rock salt Al0.75Sc0.25N with C on 2.08% of the anion sites and O on 2.08% of the anion sites (stress-free, Al36Sc12CN46O SQS supercell, one configuration) was studied in DFT (r2SCAN) (remark: not checked against measurements), where its lattice constant a equals 4.180 Å.
Within r²SCAN + Landauer transport, substitutional W on the Sc sublattice at the Σ11 (113)[1-10] symmetric tilt boundary in L12 Al3Sc (1.81 at/nm² of solute) (remark: this method missed its lab check on pure metals' clean boundaries; may not be converged) is found to have a specific resistance added to the clean boundary's of -0.17 fΩ m², a specific resistance of 1.56 fΩ m², a mean electron reflection probability of 47.3 % and a Landauer conductance per area of 0.3020 ×10¹⁵ S/m².
Within rev-vdW-DF2, CF on N-precovered Ru(0001) (5.9 N/nm²) (surface cell area 1.02 nm²) is found to have a shortest bond from adsorbate C to surface Ru of 2.01 Å and a C-F bond length within the adsorbate of 1.32 Å.
An ordered monolayer of the thiol C7H8S (R-SH → RS* + H*, R = benzyl, H* on a surface anion) on bare (0001) surface of α-Al2O3 (packing density 3.41 molecules/nm², 2 per supercell) was studied in optB88-vdW on rev-vdW-DF2 geometries (remark: this kind of calculation missed its lab check; such changes were mostly too negative), where its change in work function on coating (the step in the vacuum level, with no band bending) equals -0.09 eV.